Calculated properties

Formula; System; Theory; Remark; Result
[Ni(H2PO4)(H2O)5]⁺(aq) = [Ni(HPO4)(H2O)5](aq) + H⁺(aq); ligand, in any protonation state: phosphate; PBE0-D3(BJ)/SMD//B3LYP-D4 with no outer waters and a literature proton hydration energy; "the same calculation in ωB97M-V/SMD missed its lab check; the method's mean absolute error on like measurements is 4.1 log units"; −log₁₀ K_a (T = 25 °C) 5.2
acid dissociation [VO(H3SiO4)(OH)(H2O)3]⁺ ⇌ [VO(H3SiO4)(OH)2] + 2 H2O + H⁺ in water; ligand, in any protonation state: silicate; ωB97M-V/C-PCM//B3LYP-D4 with no outer waters and a literature proton hydration energy; the same calculation in ωB97M-V/SMD missed its lab check; −log₁₀ K_a (T = 25 °C) -11.7
ionization of [Sn(C3H4N2)(H2O)3]²⁺ in water to H⁺ and the conjugate base [Sn(C3H4N2)(OH)(H2O)2]⁺; ligand, in any protonation state: pyrazole; LC-ωPBE-D3(BJ)/SMD//B3LYP-D4 with no outer waters and a literature proton hydration energy; "the same calculation in ωB97M-V/SMD missed its lab check; the method's mean absolute error on like measurements is 4.1 log units"; −log₁₀ K_a (T = 25 °C) 0.3
[PbF(H2O)3]⁺(aq) = [PbF(OH)(H2O)2](aq) + H⁺(aq); -; ωB97M-V/SMD//B3LYP-D4 with no outer waters and a literature proton hydration energy; "this method missed its lab check; the method's mean absolute error on like measurements is 4.1 log units"; "−log₁₀ K_a (T = 25 °C) 7.7; standard Gibbs energy of reaction (Δ_rG°) at 25 °C 43.7 kJ mol⁻¹"
ionization of [Pb(NH2OH)(H2O)5]²⁺ in water to H⁺ and the conjugate base [Pb(NH2OH)(OH)(H2O)4]⁺; ligand, in any protonation state: hydroxylamine; r2SCAN-D4/SMD//B3LYP-D4 with no outer waters and a literature proton hydration energy; "the same calculation in ωB97M-V/SMD missed its lab check; the method's mean absolute error on like measurements is 4.0 log units"; −log₁₀ K_a (T = 25 °C) 6.5
[La(OH)2(H2O)6]⁺(aq) = [La(OH)3(H2O)5](aq) + H⁺(aq); -; r2SCAN-D4/SMD//B3LYP-D4 with 12 explicit outer waters; "the same calculation in ωB97M-V/SMD missed its lab check; the method's mean absolute error on like measurements is 2.6 log units"; −log₁₀ K_a (T = 25 °C) 10.3
the aqueous equilibrium [MnCl(H2O)5]⁺ ⇌ [MnCl(OH)(H2O)4] + H⁺; -; r2SCAN-D4/SMD//B3LYP-D4 with 12 explicit outer waters; "the same calculation in ωB97M-V/SMD missed its lab check; the method's mean absolute error on like measurements is 2.6 log units"; −log₁₀ K_a (T = 25 °C) 7.4
[RuF3(H2O)3] = [RuF3(OH)(H2O)2]⁻ + H⁺ in aqueous solution; -; ωB97M-V/C-PCM//B3LYP-D4 with no outer waters and a literature proton hydration energy; the same calculation in ωB97M-V/SMD missed its lab check; −log₁₀ K_a (T = 25 °C) 4.5
ionization of [TiO(C2H4O2)(H2O)4]²⁺ in water to H⁺ and the conjugate base [TiO(C2H3O2)(H2O)4]⁺; ligand, in any protonation state: acetate; PBE0-D3(BJ)/SMD//B3LYP-D4 with no outer waters and a literature proton hydration energy; "the same calculation in ωB97M-V/SMD missed its lab check; the method's mean absolute error on like measurements is 4.1 log units"; −log₁₀ K_a (T = 25 °C) -4.8
deprotonation of aqueous [CuF2(H2O)4] to give [CuF2(OH)(H2O)]⁻, 2 H2O and H⁺; -; PBE0-D3(BJ)/SMD//B3LYP-D4 with no outer waters and a literature proton hydration energy; "the same calculation in ωB97M-V/SMD missed its lab check; the method's mean absolute error on like measurements is 4.1 log units"; −log₁₀ K_a (T = 25 °C) 9.6
ionization of [Ce(HO2)(H2O)6]²⁺ in water to H⁺ and the conjugate base [Ce(HO2)(OH)(H2O)5]⁺; ligand, in any protonation state: peroxide; r2SCAN-D4/SMD//B3LYP-D4 with no outer waters and a literature proton hydration energy; "the same calculation in ωB97M-V/SMD missed its lab check; the method's mean absolute error on like measurements is 4.0 log units; Ce's f orbital was held fixed, which can move it by several kJ/mol"; −log₁₀ K_a (T = 25 °C) 10.8
reaction [Cr(NH3)(H2O)5]³⁺ ⇌ [Cr(NH3)(OH)(H2O)4]²⁺ + H⁺ in aqueous solution; -; r2SCAN-D4/SMD//B3LYP-D4 with 12 explicit outer waters; "the same calculation in ωB97M-V/SMD missed its lab check; the method's mean absolute error on like measurements is 2.6 log units"; −log₁₀ K_a (T = 25 °C) 0.5
aqueous equilibrium [Si(C2H3O2)(OH)4]⁻ ⇌ [SiO2(C2H3O2)(OH)]²⁻ + H2O + H⁺; ligand, in any protonation state: acetate; ωB97M-V/SMD//B3LYP-D4 with 12 explicit outer waters plus a DLPNO-CCSD(T) correction found without them; "the same calculation in ωB97M-V/SMD missed its lab check; the method's mean absolute error on like measurements is 1.9 log units"; −log₁₀ K_a (T = 25 °C) 11.7
[MoOF4(H2O)] = [MoOF4(OH)]⁻ + H⁺ in aqueous solution; -; r2SCAN-D4/SMD//B3LYP-D4 with no outer waters and a literature proton hydration energy; "the same calculation in ωB97M-V/SMD missed its lab check; the method's mean absolute error on like measurements is 4.0 log units"; −log₁₀ K_a (T = 25 °C) -3.2
the aqueous equilibrium [Zn(C6H5O7)(H2O)3]⁻ ⇌ [Zn(C6H5O7)(OH)(H2O)]²⁻ + H2O + H⁺; ligand, in any protonation state: citrate; PBE0-D3(BJ)/SMD//B3LYP-D4 with no outer waters and a literature proton hydration energy; "the same calculation in ωB97M-V/SMD missed its lab check; the method's mean absolute error on like measurements is 4.1 log units"; −log₁₀ K_a (T = 25 °C) 11.3
ionization of [Ga(H2PO4)(H2O)5]²⁺ in water to H⁺ and the conjugate base [Ga(H2PO4)(OH)(H2O)4]⁺; ligand, in any protonation state: phosphate; ωB97M-V/SMD//B3LYP-D4 with 12 explicit outer waters; "this method missed its lab check; the method's mean absolute error on like measurements is 1.6 log units"; "−log₁₀ K_a (T = 25 °C) 6.2; standard Gibbs energy of reaction (Δ_rG°) at 25 °C 35.5 kJ mol⁻¹"